According to GGA-PBEsol, YSc2In3Se6 (space group C2/m) (remark: doubtful: it relaxed to a cell whose proportions differ from the given one's by over 8%) has a formation energy of -1.22 eV per atom.
According to WC, Hf2ZrGa3 (space group Cmmm, No. 65) (+2.25% (001) biaxial strain) has a density of states within about 0.2 eV of the Fermi level of 0.710 states/eV per atom, an energy relative to the unstrained cell of 10.67 meV/atom and a mean in-plane stress, positive in tension of 4.050 GPa.
According to CHGNet 0.3.0 (machine-learned potential), CrTiSi3C5 (space group P3m1, No. 156) (-1% (0001) biaxial strain) has a volume of 10.8 Å³ per atom.
According to LDA, PdCu2Sn2 (space group P-6m2, No. 187) has a bulk modulus of 120 GPa.
According to rVV10, ZrSn2S2Se4 (space group C2/m, No. 12) (external pressure of 2 GPa) has a lowest optical phonon at the zone centre (negative if imaginary) of 28.31 cm⁻¹.
Experiment gives V (Im-3m) a C11 of 232 GPa (bcc), a C12 of 119 GPa (cubic, single crystal, 293 K) and a C44 of 42.6 GPa (cubic, single crystal, 293 K). According to PET-OMAD-S (machine-learned potential), V (space group Im-3m) has an elastic constant C11 of 214.2 GPa, an elastic constant C12 of 136.2 GPa, an elastic constant C44 of -5.29 GPa and a highest zone-centre vibration of the computed cell of 269.4 cm⁻¹.
At the LDA level, Cu2MnSiSe4 (space group I-42m) (+1.6% biaxial strain in the (001) plane, other dimensions held) shows a net magnetic moment of 0.62 μB per atom.
According to r2SCAN-L, SrMgCu2Cd2 (space group P-3m1, No. 164) has a volume of 22.3 Å³ per atom.